Calculations on Mo substituting for V in Mg2VO4 (Fd-3m) (1 in 4) with r²SCAN yield a DOS within ~0.4 eV of E$_F$ of 0.239 states/eV per atom, a spin polarization ratio near the Fermi energy of 99.98 %, a net magnetic moment of the simulation cell (spin only) of 5 Bohr magnetons and a highest spin moment of any atom of 1.102 Bohr magnetons. Calculations on a Cr$_{\mathrm{Au}}$ center in AuIn$_2$ (Fm$\bar{3}$m, #225) (on 1 of 8 sublattice sites) with HISS yield a DOS within ~0.4 eV of E$_F$ of 0.270 states/eV per atom, a spin polarization ratio near the Fermi energy of -2.35 %, a net magnetic moment of the simulation cell (spin only) of 4.477 Bohr magnetons and a highest spin moment of any atom of 4.237 Bohr magnetons. With r2SCAN+SOC, we obtain for a neutral Pd vacancy in MgPdGa (P-6m2) (36-atom cell) a DOS within ~0.4 eV of E$_F$ of 0.324 states/eV per atom. Calculations on a Mg$_{\mathrm{Sc}}$ center (8-fold site) in Sc$_3$Pd$_4$Ag (R$\bar{3}$m, #166) (on 1 of 12 sublattice sites) with r2SCAN+SOC yield a DOS within ~0.4 eV of E$_F$ of 0.560 states/eV per atom. Calculations on ZrPdSb (Pnma, #62) with r²SCAN yield a DOS within ~0.4 eV of E$_F$ of 0.462 states/eV per atom. With r2SCAN+D3(BJ)-ATM+SOC, we obtain for Zr$_4$AlC$_2$Sb (P$\bar{6}$m2, #187) a DOS within ~0.4 eV of E$_F$ of 0.391 states/eV per atom. With r²SCAN, we obtain for Hf7TiC8 (P4/mmm) a DOS within ~0.4 eV of E$_F$ of 0.128 states/eV per atom. With HSE06, we obtain for W$_3$CrB$_4$ (P1, #1) a DOS within ~0.4 eV of E$_F$ of 0.299 states/eV per atom. With HSE06, we obtain for a V$_{\mathrm{Mg}}^{0}$ center in Mg$_2$Pd$_5$Au$_5$ (C2/m, #12) (36 atoms per supercell) a DOS within ~0.4 eV of E$_F$ of 0.256 states/eV per atom. With r²SCAN, we obtain for a Ti$_{\mathrm{Ta}}$ center in Ta$_2$Pt$_9$Al (P4/mmm, #123) (on 1 of 4 sublattice sites) a DOS within ~0.4 eV of E$_F$ of 0.530 states/eV per atom. Calculations on a Sb$_{\mathrm{Ge}}$ center (next to 1 Ge and 3 Si) in Ge$_3$Si$_7$C$_2$ (P3m1, #156) (on 1 of 12 sublattice sites) with BLYP yield a DOS within ~0.4 eV of E$_F$ of 0.122 states/eV per atom. Calculations on LuNiIn$_2$ (Cmcm, #63) with r²SCAN yield a DOS within ~0.4 eV of E$_F$ of 0.391 states/eV per atom, a Voigt–Reuss–Hill shear modulus of 46.22 GPa, a VRH Young's modulus of 119.2 GPa, a Hill-averaged Poisson ratio of 0.289, a longitudinal sound velocity v$_l$ (polycrystalline) of 4.010 km/s and a S-wave velocity of the polycrystalline material of 2.184 km/s. With r²SCAN, we obtain for V$_6$MoSi (Pm$\bar{3}$, #200) a DOS within ~0.4 eV of E$_F$ of 0.884 states/eV per atom. With r²SCAN, we obtain for a V$_{\mathrm{W}}^{0}$ center (site 3 of 3) in NbW$_6$Mo (P4/mmm, #123) (32 atoms per supercell) a DOS within ~0.4 eV of E$_F$ of 0.481 states/eV per atom. Calculations on TiMoW4PtAl (Pm, No. 6) with r2SCAN-L yield a DOS within ~0.4 eV of E$_F$ of 0.898 states/eV per atom and a ΔE$_{mix}$ vs. Pmm2 TiMo$_5$PtAl and Pmm2 TiW$_5$PtAl of 0.464 meV/atom. With LDA, we obtain for La6Sb2AsTe3 (P-1) a DOS within ~0.4 eV of E$_F$ of 0.398 states/eV per atom.